Calculated properties

When CaTiGe3 (P63/mmc) is calculated with DFT (r2SCAN), the nearest neighbours (Ge–Ge) is 2.52 Å, the nearest neighbours (Ti–Ge) is 2.61 Å and the nearest neighbours (Ca–Ge) is 3.13 Å.

We ran r2SCAN+rVV10 on AmAtO (No. 129) and found that its nearest neighbours (Am–O) is 2.33 Å and its nearest neighbours (Am–At) is 3.48 Å.

We ran r2SCAN+rVV10 on Bi2HfSr (No. 166) and found that its nearest neighbours (Hf–Bi) is 3.00 Å and its nearest neighbours (Sr–Bi) is 3.33 Å.

We ran DFT (r2SCAN) on RhPdAuSn (Pmmm) and found that its nearest neighbours (Pd–Au) is 2.78 Å and its nearest neighbours (Rh–Sn) is 2.78 Å.